First-principles data

monoclinic Li₃PaS₄ in P2/c was studied in r2SCAN meta-GGA, where its heat of formation equals -1.7 eV per atom.